isolated Sr⁰–I⁰ atom pair, most stable electronic state found, E = 0 for the dissociated atoms by scalar-relativistic r2SCAN (remark: not checked against measurements) => interaction energy (0.8 Å apart) 613.6 eV, interaction energy (0.9 Å apart) 390.5 eV, interaction energy (1 Å apart) 260.5 eV, interaction energy (1.1 Å apart) 179.4 eV, interaction energy (1.2 Å apart) 125.1 eV, interaction energy (1.3 Å apart) 87.90 eV
amorphous phase of In-Ga-Zn-O with 1:3:2 cation stoichiometry, Zn atom (bonded to 4 O; 3.81 Å from the defect) at an O vacancy holding two H (charge +2; as one H on metal and a hydroxyl; the missing O was bonded to 1 In, 1 Ga and 2 Zn; nearest metals Ga at 1.7 Å, Zn at 2.1 Å, Zn at 2.3 Å, In at 2.8 Å and Ga at 3.5 Å) by HSE06 on r2SCAN geometries (remark: such values missed their lab check; a learned potential made the glass) => quadrupole coupling C_Q of ⁶⁷Zn 27.0 MHz
Al3 Li1 (No. 221), aluminum self-interstitial (Al_i), near-⟨001⟩ Al-Al split interstitial on the Al site by DFT-r2SCAN => relaxation volume (108-site supercell) 46.0 Å³
4H-SiC (P63mc), vacancy of C, on the quasi-cubic site of C, net spin 1 μB at charge -1 and 0 μB at charge -2 by HISS (remark: one charge is never the lowest (negative U); this level is far from its measurements; this method missed its lab check) => transition level above valence band (-1/-2) 3.08 eV, transition level below conduction band (-1/-2) 0.60 eV